## Ce-substituted Pbca ZrO2 (antipolar orthorhombic), Ce/(all cations) = 6.25%, clamped to the polar phase's (001) plane at -2% biaxial strain, in its own lowest orientation, one quasi-random Zr30Ce2O64 cell
r²SCAN+rVV10 results
remark: not checked against measurements
energy relative to the polar Pca21 film: -39.1 meV per formula unit

## tetragonal (P42/nmc) Hf0.5Zr0.5O2, clamped to the polar phase's (001) plane at -2% biaxial strain, in its own lowest orientation, one quasi-random Hf16Zr16O64 cell
LDA results
remark: the same calculation in r2SCAN+rVV10 missed its lab check
energy relative to the polar Pca21 film: 29.5 meV per formula unit

## Ca-substituted polar orthorhombic ZrO2 with Ca on 3.12% of cation sites and 1.56% of the O sites vacant to compensate it, clamped to the polar phase's (111) plane at 0% biaxial strain, in its own lowest orientation, one quasi-random Zr31CaO63 cell
PBEsol results
remark: not checked against measurements
energy relative to the polar Pca21 film: 0.0 meV per formula unit

## antipolar orthorhombic (Pbca) Hf0.5Zr0.5O2 with Sc on 6.25% of the cation sites and compensating vacancies on 1.56% of the O sites, clamped to the polar phase's (001) plane at +1% biaxial strain, in its own lowest orientation, one quasi-random Hf15Zr15Sc2O63 cell
r²SCAN+rVV10 results
remark: not checked against measurements
energy relative to the polar Pca21 film: -17.7 meV per formula unit

## Hf0.5Zr0.5O2:Ti (6.25 cat%) in the monoclinic P21/c phase, clamped to the polar phase's (111) plane at +1% biaxial strain, in its own lowest orientation, one quasi-random Hf15Zr15Ti2O64 cell
LDA results
remark: not checked against measurements
energy relative to the polar Pca21 film: 17.0 meV per formula unit

## antipolar orthorhombic (Pbca) Hf0.5Zr0.5O2 doped with 3.12 cat.% Mg, charge-compensated by oxygen vacancies on 1.56% of the O sites, clamped to the polar phase's (111) plane at -3% biaxial strain, in its own lowest orientation, one quasi-random Zr16Hf15MgO63 cell
PBEsol results
remark: not checked against measurements
energy relative to the polar Pca21 film: -20.1 meV per formula unit

## t-ZrO2:Mg (P42/nmc) with 3.12% Mg on the cation sublattice and 1.56% charge-compensating V_O on the O sublattice, clamped to the polar phase's (001) plane at 0% biaxial strain, in its own lowest orientation, one quasi-random Zr31MgO63 cell
PBEsol results
remark: the same calculation in r2SCAN+rVV10 missed its lab check
energy relative to the polar Pca21 film: 23.0 meV per formula unit

## monoclinic (P21/c) ZrO2 with Ba on 3.12% of the cation sites and compensating vacancies on 1.56% of the O sites, clamped to the polar phase's (001) plane at +3% biaxial strain, in its own lowest orientation, one quasi-random Zr31BaO63 cell
PBEsol results
remark: not checked against measurements
energy relative to the polar Pca21 film: -92.4 meV per formula unit

## vacancy-compensated Sr-doped HfO2 (monoclinic, P21/c) with 3.12% Sr on cation sites and 1.56% vacancies on O sites, clamped to the polar phase's (001) plane at +3% biaxial strain, in its own lowest orientation, one quasi-random Hf31SrO63 cell
r²SCAN+rVV10 results
remark: not checked against measurements
energy relative to the polar Pca21 film: -95.3 meV per formula unit

## monoclinic ZrO2 (P21/c), clamped to the polar phase's (001) plane at +2% biaxial strain, in its own lowest orientation
r²SCAN results
remark: not checked against measurements
energy relative to the polar Pca21 film: -81.5 meV per formula unit

## polar orthorhombic (Pca21) ZrO2 with Al on 6.25% of the cation sites and compensating vacancies on 1.56% of the O sites, clamped to the polar phase's (001) plane at +1% biaxial strain, in its own lowest orientation, one quasi-random Zr30Al2O63 cell
PBEsol results
remark: not checked against measurements
energy relative to the polar Pca21 film: -4.1 meV per formula unit

## Ce-doped Pbcn HfO2 (6.25 cat.% Ce), clamped to the polar phase's (111) plane at +2% biaxial strain, in its own lowest orientation, one quasi-random Hf30Ce2O64 cell
HSE06 on r²SCAN+rVV10 geometries results
remark: not checked against measurements
energy relative to the polar Pca21 film: 6.3 meV per formula unit

## polar orthorhombic (Pca21) ZrO2 with Si on 6.25% of the cation sites, clamped to the polar phase's (111) plane at 0% biaxial strain, in its own lowest orientation, one quasi-random Zr30Si2O64 cell
PBEsol results
remark: not checked against measurements
energy relative to the polar Pca21 film: 0.0 meV per formula unit

## non-polar orthorhombic (Pbcn) HfO2 with Ba on 3.12% of the cation sites and compensating vacancies on 1.56% of the O sites, clamped to the polar phase's (001) plane at -3% biaxial strain, in its own lowest orientation, one quasi-random Hf31BaO63 cell
HSE06 on r²SCAN+rVV10 geometries results
remark: not checked against measurements
energy relative to the polar Pca21 film: -63.6 meV per formula unit

## tetragonal (P42/nmc) ZrO2 with Ti on 6.25% of the cation sites, clamped to the polar phase's (111) plane at 0% biaxial strain, in its own lowest orientation, one quasi-random Zr30Ti2O64 cell
PBEsol results
remark: the same calculation in r2SCAN+rVV10 missed its lab check
energy relative to the polar Pca21 film: 18.9 meV per formula unit

## t-Hf0.5Zr0.5O2:La (P42/nmc) with 6.25% La on the cation sublattice and 1.56% charge-compensating V_O on the O sublattice, clamped to the polar phase's (111) plane at -3% biaxial strain, in its own lowest orientation, one quasi-random Hf15Zr15La2O63 cell
LDA results
remark: the same calculation in r2SCAN+rVV10 missed its lab check; the tetragonal cell is distorted, and is tetragonal only on average
energy relative to the polar Pca21 film: -52.4 meV per formula unit

## polar orthorhombic (Pca21) Hf0.5Zr0.5O2 with Gd on 6.25% of the cation sites and compensating vacancies on 1.56% of the O sites, clamped to the polar phase's (001) plane at -3% biaxial strain, in its own lowest orientation, one quasi-random Hf15Zr15Gd2O63 cell
LDA results
remark: not checked against measurements
energy relative to the polar Pca21 film: -61.7 meV per formula unit

## antipolar orthorhombic (Pbca) ZrO2 doped with 6.25 cat.% Sc, charge-compensated by oxygen vacancies on 1.56% of the O sites, clamped to the polar phase's (111) plane at -3% biaxial strain, in its own lowest orientation, one quasi-random Zr30Sc2O63 cell
r²SCAN results
remark: not checked against measurements
energy relative to the polar Pca21 film: -13.9 meV per formula unit

## Al-substituted polar orthorhombic HfO2 with Al on 6.25% of cation sites and 1.56% of the O sites vacant to compensate it, clamped to the polar phase's (111) plane at -1% biaxial strain, in its own lowest orientation, one quasi-random Hf30Al2O63 cell
LDA results
remark: not checked against measurements
energy relative to the polar Pca21 film: 0.0 meV per formula unit

## Si-substituted Pbca HfO2 (antipolar orthorhombic), Si/(all cations) = 6.25%, clamped to the polar phase's (001) plane at -1% biaxial strain, in its own lowest orientation, one quasi-random Hf30Si2O64 cell
HSE06 on r²SCAN+rVV10 geometries results
remark: not checked against measurements
energy relative to the polar Pca21 film: 14.0 meV per formula unit

## antipolar orthorhombic (Pbca) HfO2 doped with 3.12 cat.% Mg, charge-compensated by oxygen vacancies on 1.56% of the O sites, clamped to the polar phase's (111) plane at -3% biaxial strain, in its own lowest orientation, one quasi-random Hf31MgO63 cell
PBEsol results
remark: not checked against measurements
energy relative to the polar Pca21 film: -23.3 meV per formula unit

## Y- and Nb-codoped o-ZrO2 (Pca2₁), Y at 6.25% and Nb at 6.25% of the cation sublattice, clamped to the polar phase's (001) plane at -2% biaxial strain, in its own lowest orientation, one quasi-random Zr28Y2Nb2O64 cell
r²SCAN results
remark: not checked against measurements
energy relative to the polar Pca21 film: -20.7 meV per formula unit

## tetragonal (P42/nmc) Hf0.5Zr0.5O2 with Al on 6.25% of the cation sites and compensating vacancies on 1.56% of the O sites, clamped to the polar phase's (111) plane at -2% biaxial strain, in its own lowest orientation, one quasi-random Hf15Zr15Al2O63 cell
r²SCAN results
remark: the same calculation in r2SCAN+rVV10 missed its lab check; the polar phase is strongly distorted; the tetragonal cell is distorted, and is tetragonal only on average
energy relative to the polar Pca21 film: -13.0 meV per formula unit

## antipolar orthorhombic (Pbca) HfO2 doped with 3.12 cat.% Ca, charge-compensated by oxygen vacancies on 1.56% of the O sites, clamped to the polar phase's (001) plane at -2% biaxial strain, in its own lowest orientation, one quasi-random Hf31CaO63 cell
HSE06 on r²SCAN+rVV10 geometries results
remark: not checked against measurements
energy relative to the polar Pca21 film: -54.4 meV per formula unit